Computed values

Formula  Space group  Case  Theory  Remark  ⁴⁷Ti principal hyperfine coupling constant (smallest in magnitude) [MHz]  Principal value of A(⁴⁷Ti) with the second-largest magnitude [MHz]  ⁴⁷Ti principal hyperfine coupling constant (largest in magnitude) [MHz]  Core contribution to A_iso(⁴⁷Ti) [MHz]
tetragonal SrTiO3  -  oxygen–titanium divacancy (VO–VTi), charge -1, spin 1/2, on the O site with 4 Sr and 2 Ti at a mean 2.49 Å, about C1 symmetry, nucleus: Ti with 6 O at 1.84 to 2.03 Å, 2.0 Å from the atom with the most spin  hybrid DFT (HSE06)  this charge is never the stable one; some of the distortion may be the host's own  2.96  3.91  4.57  -1.98
anatase (TiO2)  -  N substitutional on O (NO), charge +2, spin 1/2, about Cs symmetry, nucleus: Ti with 5 O at 1.84 to 1.96 Å and 1 N at 2.08 Å, 2.08 Å from the atom with the most spin  hybrid DFT (HSE06)  this charge is never the stable one  2.21  2.25  2.85  -0.59
beta-Si3N4  P63/m  Ti on Si's site next to interstitial H, charge 0, spin 1/2, about Cs symmetry, nucleus: Ti with 5 N at 1.91 to 2.54 Å and 1 H at 2.32 Å, part of the defect and with the most spin  hybrid DFT (HSE06)  transition-metal guests' couplings missed their lab check; much of the isotropic part may be the PAW potential's error; the orbital term is left out, and may be large  14.7  39.2  67.3  54.0
4H-SiC  P6_3mc  Ti–vacancy defect pair (TiSi–VC), 4H polytype, charge -1, spin 1/2, on the hexagonal site of C and the quasi-cubic site of Si, about Cs symmetry, nucleus: Ti with 3 C at 2.07 to 2.19 Å and 1 Si at 2.63 Å, part of the defect and with the most spin  hybrid DFT (HSE06)  transition-metal guests' couplings missed their lab check; much of the isotropic part may be the PAW potential's error; the orbital term is left out, and may be large  3.59  13.1  -17.5  12.8